amorphous HfO2 with 6.7 OH per nm², reaction O-H* + ZnEt2 → O-ZnEt* + C2H6 (ZnEt2 = diethylzinc) at a full inhibitor layer of (dimethylamino)trimethylsilane (bound by SiMe3(NMe2) + H* → SiC3H9* + C2H7N; 2.5 per nm²), less one molecule per cell,, 1.19 nm² cell, gas at 10 Pa
functional: transition-state theory on r2SCAN+rVV10
remark: not checked against measurements; one patch of a glass that a learned potential made; with estimated vibrations
E<sub>a</sub>(from adsorbed state, 250 °C) in the Arrhenius rate law: 0.26 eV
log10 of the pre-exponential factor for the reaction from the adsorbed state in s⁻¹ at 250 °C: 13.2
log10 of the rate constant from the adsorbed state in s⁻¹ at 250 °C: 10.7
common logarithm of the rate coefficient for the reverse process (per second) at 250 °C: -0.5
Arrhenius activation energy for desorption of the gaseous product at 250 °C: 0.30 eV
log₁₀ of the Arrhenius prefactor for desorption of the gaseous reaction product, in s⁻¹, at 250 °C: 14.6

(111)-oriented TiN terminated by a full monolayer of NH instead of the next plane of nitrogen, reaction N-H* + MoOCl4 → N-MoOCl3* + HCl, cell footprint 0.93 nm², gas pressure set to 10 Pa
functional: transition-state theory on rev-vdW-DF2//r2SCAN+rVV10
remark: this method missed its lab check on sticking probabilities; crowded by its periodic images; its electronic state is in doubt; the adsorbed molecule is an ion; the path was followed in a higher electronic state; the saddle may be that of another motion
E<sub>a</sub>(from adsorbed state, 250 °C) in the Arrhenius rate law: 2.11 eV
log10 of the rate constant from the adsorbed state in s⁻¹ at 250 °C: -6.3